Calculated properties

Formula	Space group	System	Method	Remark	Result
Cu2 Y3 (101) surface	Cmmm	-	DFT-r2SCAN	-	surface energy 1.2 J/m²
Au2 Pd3	C2/m	-	DFT-r2SCAN	-	formation energy -0.1 eV per atom
Cl1 Cs3 O1	Pnma	-	DFT-r2SCAN	-	formation energy -1.6 eV per atom
Ag2VO2(PO4)	C2/m	-	DD-r²SCANH with spin-orbit coupling	-	excess of the least direct gap over the band gap by DD-r2SCANH 0.09 eV
Hg2 Mg3 Se5	C2	-	DFT-HSE06	-	calculated least direct gap 1.99 eV; calculated band gap with spin-orbit coupling 1.88 eV
Sn5 Te7 (201) surface	C2/m	-	DFT-PBEsol	-	surface energy 0.2 J/m²
platinum(IV) selenide (0001) surface	R-3m	-	r²SCAN+rVV10	-	ionization energy 5.5 eV
Ag1 Cu1 Hg1 S4 Si1	I-4	-	DFT-r2SCAN	-	bulk modulus 72 GPa
Ag2 Hg1 S2 Se2 Si1 (100) surface	C2	-	r²SCAN+rVV10	-	semilocal electron affinity 4.41 eV; semilocal ionisation energy 5.19 eV
Ta2AlC	P63/mmc	neutral Al vacancy	DFT (LDA)	-	change of the net moment by a vacancy 0.00 μB
Bi1 La3 O6	I2₁3	-	DFT-HSE06	-	calculated band gap 3.8 eV
I6 Li1 Mn2	C2/m	-	r²SCAN+rVV10	-	volume 33 Å³ per atom
O3 Sc1 V1 (111) surface	Ibca	on: cation	r²SCAN+U	with the H2O split	adsorption energy of H2O on a metal or metalloid ion -1.84 eV; adsorption energy of H2O on a metal or metalloid ion less that of NH3 -0.85 eV
stannite CZSiS	-	spin polarization neglected	DFT-r2SCAN	-	formation energy -0.7 eV per atom
ThPdIn	P-62m	-	DFT-r2SCAN	-	formation energy -0.8 eV per atom
LuGa31O48	R3	-	B3LYP	-	calculated band gap 4.6 eV